We ran r²SCAN+rVV10 on the point defect Pt(Cu) in PdCu₄Sb (palladium copper antimonide) in F4̄3m (substitution level 1/16) (remark: doubtful: it includes the strain energy of another functional's geometry) and found that its energy of substitution is -0.16 eV.
We ran DFT (PBEsol) on Hf₂CoN₂ (hafnium cobalt nitride) in I4/mmm and found that its electronic density of states near the Fermi level (within about 0.2 eV) is 0.355 states/eV per atom, its shear modulus (VRH average) is 159.2 GPa, its polycrystalline Young's modulus (Hill) is 398.4 GPa, its c11 is 483.1 GPa, its c12 is 188.7 GPa and its c13 is 126.7 GPa.
When N substituting for Te in Nb3Te in Pm-3n (1 in 8) is calculated with mBEEF (remark: doubtful: it includes the strain energy of another functional's geometry), the energy of substitution is 3.08 eV.
When CaNi₄Ga₆ intermetallic in P6̄m2 is calculated with PET-OMat-S (machine-learned potential), the average volume per atom is 15.2 Å3/atom.
When a (100)-oriented surface of RbZnInAs₂ (rubidium zinc indium arsenide) in C2/m (13.5 Å thick) is calculated with DFT (PBEsol), the calculated minimum direct band gap is 0.311 eV.
We ran r2SCAN meta-GGA on the point defect Au(Co) in MoRuCoAl₉ intermetallic in R3 (substitution level 1/4) (remark: doubtful: the cells may differ in a second way, such as a distortion that only some of them made, so their differences needn't come from the stated change) and found that its energy of substitution is -0.20 eV.
We ran optPBE-vdW on a 2D sheet of ThOPo in P4/nmm (1-layer-thick film) (remark: doubtful: it includes the strain energy of another functional's geometry) and found that its formation enthalpy is -2.57 eV per atom.
When a (110)-oriented surface of KNaZnO₂ (potassium sodium zinc oxide) in C2/c (9.7 Å thick) is calculated with r2SCAN meta-GGA, the EA is 1.09 eV.
When Hf3TiC2S2 in P3m1 is calculated with rev-vdW-DF2, the electronic density of states near the Fermi level (within about 0.4 eV) is 0.242 states/eV per atom.
We ran r2SCAN meta-GGA on a (100)-oriented surface of Mg₅Pt₃ intermetallic in I4/mcm (10.2 Å thick) and found that its mean nearest-neighbor separation is 2.638 Å, its height difference between the highest and lowest nuclei in the film is 9.345 Å and its shortest interatomic distance is 2.574 Å.
When Fr₂Zn₂Te₃ (francium zinc telluride) in C2/m is calculated with PET-MAD-S 1.6 (machine-learned potential), the average volume per atom is 39.7 Å3/atom.
When Br substituting for S (5-fold site) in SrCuInS3 in Cmcm (1 in 18) is calculated with DFT (PBEsol), the energy of substitution is 0.08 eV.